| Crystal | Case | Functional | Remark | Stable charge across the gap of amorphous InGaZnO4 [e] |
|---|---|---|---|---|
| O vacancy near the amorphous SiO2/amorphous InGaZnO4 interface (model 2) | distance to interface 2 = 6.4 Å, in a-InGaZnO4, nearest neighbors 2 × Ga, 1 × In, 1 × Zn | r²SCAN | one site in one model; shallow levels aren't counted; includes a wider rearrangement of the stack; a lower structure may be missing | 2 |